crystal; space group; system; method; wire-grid PER at 193 nm [dB]; wire-grid transmission for the passed polarisation at 193 nm [%]
Rb3GdBr6; C2/c, No. 15; gap: HSE06, wavelength: 193, period: 100, width: 30, height: 150; Meep, on r2SCAN with the gap of HSE06; 1.5; 88